We ran HSE06 on the cesium gallium cadmium bromide CsGaCdBr6 (space group P312, No. 149) and found that its formation energy is -1.21 eV/atom. When Ba4Se3Te (space group I4/mmm) is calculated with PET-MAD-S 1.6 (machine-learned potential), the formation energy is -2.34 eV/atom. When the Mg-Co-Al compound MgCo3Al2 (space group P4/mmm, No. 123) is calculated with HSE06 (remark: doubtful: it includes the strain energy of another functional's geometry), the formation energy is -0.19 eV/atom. We ran WC on the Ca-La-Rh-Co compound CaLaRhCo (space group Amm2, No. 38) (remark: doubtful: it includes the strain energy of another functional's geometry) and found that its formation energy is -0.18 eV/atom. When ordered Mg0.2Zn0.8 (space group I4/m, No. 87) is calculated with HSE06 (remark: doubtful: it includes the strain energy of another functional's geometry), the formation energy is 0.02 eV/atom. We ran LDA on the zirconium titanium indium carbide Zr3TiIn2C2 (space group P3m1, No. 156) (remark: doubtful: it includes the strain energy of another functional's geometry) and found that its formation energy is -0.77 eV/atom. We ran r2SCAN on Ba2MgSi (space group Amm2) and found that its formation energy is -0.25 eV/atom. When the tin titanium selenide Sn2TiSe6 (space group C2/m, No. 12) is calculated with rVV10, the formation energy is -0.51 eV/atom.